{"formula": "ZrRuSi", "sg": "P-62m", "case": "-3% isotropic strain within the (0001) plane", "xc": "DFT (PBEsol)", "DOS within ~0.2 eV of EF [states/eV per atom]": 0.474}
{"formula": "NiS", "sg": "P4/nmm", "case": "at 2 GPa", "xc": "LAK", "DOS within ~0.2 eV of EF [states/eV per atom]": 0.983, "average band velocity magnitude at EF [10⁵ m/s]": 3.567}
{"formula": "Ba2FeNbO6", "sg": "P4/mmm", "case": "-1% isotropic strain within the (110) plane", "xc": "AM05", "remark": "not the ground state", "DOS within ~0.2 eV of EF [states/eV per atom]": 0.260, "spin polarization near EF [%]": -38.14, "largest single-site spin moment (m_max) [Bohr magnetons]": 3.257, "energy relative to the unstrained structure [meV atom⁻¹]": 2.188, "average in-plane stress (tensile positive) [GPa]": -2.654}
{"formula": "TiHfCN", "sg": "P4/mmm", "case": "+1% biaxial strain in the (001) plane", "xc": "DFT (PBEsol)", "DOS within ~0.2 eV of EF [states/eV per atom]": 0.285, "average band velocity magnitude at EF [10⁵ m/s]": 6.830, "energy relative to the unstrained structure [meV atom⁻¹]": 4.481, "average in-plane stress (tensile positive) [GPa]": 6.598}
{"formula": "hcp Ru", "sg": "P63/mmc", "case": "at 4 GPa", "xc": "r2SCAN meta-GGA", "DOS within ~0.2 eV of EF [states/eV per atom]": 0.748, "average band velocity magnitude at EF [10⁵ m/s]": 6.952}
{"formula": "Mo3CrN4", "sg": "P2/m", "case": "+3% isotropic strain within the (001) plane", "xc": "DFT (PBE)", "remark": "doubtful", "DOS within ~0.2 eV of EF [states/eV per atom]": 0.549, "energy relative to the unstrained structure [meV atom⁻¹]": 33.58, "average in-plane stress (tensile positive) [GPa]": 17.47}
{"formula": "In4GaAsSb4", "sg": "R-3m", "case": "at 2 GPa", "xc": "AM05", "remark": "doubtful", "DOS within ~0.2 eV of EF [states/eV per atom]": 0.580}
{"formula": "V3Se4", "sg": "C2/m", "case": "-1% isotropic strain within the (001) plane", "xc": "DFT (PBEsol)", "DOS within ~0.2 eV of EF [states/eV per atom]": 0.584, "spin polarization near EF [%]": 8.15, "largest single-site spin moment (m_max) [Bohr magnetons]": 1.526, "energy relative to the unstrained structure [meV atom⁻¹]": 2.372, "average in-plane stress (tensile positive) [GPa]": -1.858}
{"formula": "PtAl2", "sg": "I4/mmm", "case": "under biaxial strain of -3% in the (001) plane, other dimensions fixed", "xc": "DFT (PBEsol)", "DOS within ~0.2 eV of EF [states/eV per atom]": 0.228, "average band velocity magnitude at EF [10⁵ m/s]": 9.473}
{"formula": "FeCo2CSn", "sg": "P4/mmm", "xc": "DFT (PBE)", "remark": "doubtful", "DOS within ~0.2 eV of EF [states/eV per atom]": 0.705}
{"formula": "Co3RuGeSi3", "sg": "R3", "xc": "DFT (PBE)", "DOS within ~0.2 eV of EF [states/eV per atom]": 0.558, "spin polarization near EF [%]": -54.88, "largest single-site spin moment (m_max) [Bohr magnetons]": 0.316}
{"formula": "TaReS2Te2", "sg": "P3m1", "xc": "r²SCAN+rVV10", "DOS within ~0.2 eV of EF [states/eV per atom]": 0.760}